Ni$_5$PdGa$_2$ (space group Pbam)
functional: r2SCAN
occupation n_3d per Ni atom: 8.8
normalized first moment of the occupied Ni 3d projected density of states about E$_F$: -1.86 eV
occupation n_4d per Pd atom: 9.3
normalized first moment of the occupied Pd 4d projected density of states about E$_F$: -3.74 eV
occupation n_4s per Ga atom: 1.3
normalized first moment of the occupied Ga 4s projected density of states about E$_F$: -7.28 eV

LaYIrO$_6$ (space group P-31c)
functional: r2SCAN
occupation n_5d per La atom: 1.0
occupied La 5d band center relative to the valence band maximum: -3.12 eV
occupation n_4f per La atom: 0.2
occupied La 4f band center relative to the valence band maximum: -2.08 eV
occupation n_4d per Y atom: 1.1
occupied Y 4d band center relative to the valence band maximum: -3.19 eV

Na$_2$PuSnS$_4$ (space group P2/m)
functional: r2SCAN
occupation n_3p per S atom: 4.7
normalized first moment of the occupied S 3p projected density of states about E$_F$: -2.98 eV

Ba2CuWO6 (space group I4/mmm)
functional: r2SCAN
occupation n_5p per Ba atom: 5.9
occupied Ba 5p band center relative to the valence band maximum: -10.88 eV
occupation n_3d per Cu atom: 9.2
occupied Cu 3d band center relative to the valence band maximum: -2.08 eV
occupation n_5d per W atom: 3.1
occupied W 5d band center relative to the valence band maximum: -4.60 eV